Calculated properties

DFT (PBE) gives the point defect I(Te) in PbCdTe2 (space group #166) (1/14 substitution) (remark: doubtful) a near-Fermi-level density of states (DOS, window half-width ≈ 0.4 eV) of 0.155 states/eV per atom.

DFT (PBE) gives Ge3Si2C (space group #8) a near-Fermi-level density of states (DOS, window half-width ≈ 0.4 eV) of 0.094 states/eV per atom.

DFT (PBEsol) predicts that the point defect Co(Ru) in face-centered cubic Ru (1/27 substitution) has a near-Fermi-level density of states (DOS, window half-width ≈ 0.4 eV) of 1.099 states/eV per atom, a net spin magnetic moment per cell of 0.005 μ_B and a largest on-site spin moment of 0.009 μ_B.

r2SCAN meta-GGA gives a neutral Al vacancy in In2AlNAs2 (space group Imm2) (30-atom cell) a near-Fermi-level density of states (DOS, window half-width ≈ 0.4 eV) of 0.326 states/eV per atom.

r2SCAN meta-GGA predicts that Pt3In7 (space group Im-3m) (remark: doubtful) has a near-Fermi-level density of states (DOS, window half-width ≈ 0.4 eV) of 0.233 states/eV per atom.

LAK predicts that the point defect Ge(Ni) in FePtPdNi (space group #47) (with 25% germanium) has a near-Fermi-level density of states (DOS, window half-width ≈ 0.4 eV) of 0.683 states/eV per atom, a spin polarization near the Fermi level of -65.15 %, a net spin magnetic moment per cell of 18.83 μ_B and a largest on-site spin moment of 3.532 μ_B.

DFT (PBEsol) predicts that the (11-20) surface of PtAs (space group P63/mmc) (5.8 Å film) (remark: doubtful) has a near-Fermi-level density of states (DOS, window half-width ≈ 0.4 eV) of 0.543 states/eV per atom.

PW91 predicts that ZrCo6Ge6 (space group P-31m) has a near-Fermi-level density of states (DOS, window half-width ≈ 0.4 eV) of 0.746 states/eV per atom.

PW91 gives the point defect Br(S) (next to 3 Sn) in MoSn3S8 (space group #166) (with 12.5% bromine) a near-Fermi-level density of states (DOS, window half-width ≈ 0.4 eV) of 0.354 states/eV per atom.

PBE+D3(BJ) predicts that the point defect P(Se) in ordered Zr0.5Ti0.5SSe (space group #164) (with 25% phosphorus) has a near-Fermi-level density of states (DOS, window half-width ≈ 0.4 eV) of 0.305 states/eV per atom.

DFT (PBE) gives Sn2Si4C5Ge (space group #8) a near-Fermi-level density of states (DOS, window half-width ≈ 0.4 eV) of 0.061 states/eV per atom.

DFT-LDA predicts that the point defect In(Ge) in MgGePb2N4 (space group #82) (1/4 substitution) has a near-Fermi-level density of states (DOS, window half-width ≈ 0.4 eV) of 0.240 states/eV per atom.

DFT (PBEsol) gives Au substituting for Ni in NiCo2S4 (space group I41/amd) (1 in 4) a near-Fermi-level density of states (DOS, window half-width ≈ 0.4 eV) of 0.513 states/eV per atom.

r²SCAN+rVV10 predicts that Ba2FeNbO6 (space group #38) (remark: not the ground state) has a near-Fermi-level density of states (DOS, window half-width ≈ 0.4 eV) of 0.104 states/eV per atom, a spin polarization near the Fermi level of -46.39 % and a largest on-site spin moment of 3.800 μ_B.

r2SCAN meta-GGA gives the point defect S(N) in Ti2CN (space group #59) (1/8 substitution) a near-Fermi-level density of states (DOS, window half-width ≈ 0.4 eV) of 0.307 states/eV per atom.

AM05 predicts that the neutral point defect N(C) in Zr3CN2 (space group #164) (supercell size: 24 atoms) has a near-Fermi-level density of states (DOS, window half-width ≈ 0.4 eV) of 0.298 states/eV per atom.

r²SCAN+rVV10 gives the point defect Ta(W) in NbWSe2Te2 (space group #187) (1/4 substitution) (remark: doubtful) a near-Fermi-level density of states (DOS, window half-width ≈ 0.4 eV) of 0.519 states/eV per atom.

DFT (PBE) gives CaBe2Ge2 (space group #129) a near-Fermi-level density of states (DOS, window half-width ≈ 0.4 eV) of 0.146 states/eV per atom.

DFT (PBEsol) gives As substituting for Si (site 1 of 2) in 6R-CaSi2 (space group R-3m) (1 in 16) a near-Fermi-level density of states (DOS, window half-width ≈ 0.4 eV) of 0.226 states/eV per atom.

DFT (PBEsol) predicts that In6N5P (space group #156) has a near-Fermi-level density of states (DOS, window half-width ≈ 0.4 eV) of 0.068 states/eV per atom.

DFT (PBEsol) gives a 2D sheet of TaMoSe4 (remark: doubtful) a near-Fermi-level density of states (DOS, window half-width ≈ 0.4 eV) of 0.519 states/eV per atom.

DFT (PBE) gives the neutral point defect Zr(Hf) in HfZrCN (space group #160) (biaxially strained by +2% in the (0001) plane, cell of 28 atoms) a near-Fermi-level density of states (DOS, window half-width ≈ 0.4 eV) of 0.255 states/eV per atom.

DFT (PBE) gives S substituting for Se in CuSe2 (space group Pnnm) (6.25% S) a near-Fermi-level density of states (DOS, window half-width ≈ 0.4 eV) of 0.490 states/eV per atom.

r2SCAN meta-GGA gives the point defect Sn(In) (next to 4 P) in In2Ga2P3Bi (space group #8) (with 25% tin) a near-Fermi-level density of states (DOS, window half-width ≈ 0.4 eV) of 0.182 states/eV per atom.

DFT-LDA predicts that Co2NiSi6 (space group #164) has a near-Fermi-level density of states (DOS, window half-width ≈ 0.4 eV) of 0.241 states/eV per atom.

r2SCAN meta-GGA predicts that NaAgSc2Te4 (space group #123) has a near-Fermi-level density of states (DOS, window half-width ≈ 0.4 eV) of 0.262 states/eV per atom.

DFT-LDA gives Ta substituting for Nb (next to 4 S and 2 Se) in NbWSSe3 (space group Pmm2) (1 in 4) (remark: doubtful: the cells may differ in a second way, such as a distortion that only some of them made, so their differences needn't come from the stated change) a near-Fermi-level density of states (DOS, window half-width ≈ 0.4 eV) of 0.413 states/eV per atom.

DFT (PBEsol) predicts that Zn substituting for Co in Co (space group Fm-3m) (1 in 27) has a near-Fermi-level density of states (DOS, window half-width ≈ 0.4 eV) of 1.094 states/eV per atom, a spin polarization near the Fermi level of -60.71 %, a net spin magnetic moment per cell of 41.4 μ_B and a largest on-site spin moment of 1.637 μ_B.

r2SCAN meta-GGA predicts that the point defect Al(Si) (site 1 of 2) in ordered W0.5Mo0.5SiC2 (space group #156) (1/8 substitution) has a near-Fermi-level density of states (DOS, window half-width ≈ 0.4 eV) of 0.384 states/eV per atom.

DFT (PBE) gives the point defect Co(Si) (next to 2 C) in CSi3 (space group #115) (1/24 substitution) a near-Fermi-level density of states (DOS, window half-width ≈ 0.4 eV) of 0.234 states/eV per atom.

GFN1-xTB (tight binding) predicts that Sb substituting for S in NbWS2Se2 (space group P-6m2) (25% Sb) (remark: doubtful: it relaxed to a cell whose proportions differ from the given one's by over 8%) has a near-Fermi-level density of states (DOS, window half-width ≈ 0.4 eV) of 0.633 states/eV per atom.

DFT (PBEsol) gives B substituting for C in TaMoCN (space group R3m) (1 in 7) a near-Fermi-level density of states (DOS, window half-width ≈ 0.4 eV) of 0.354 states/eV per atom.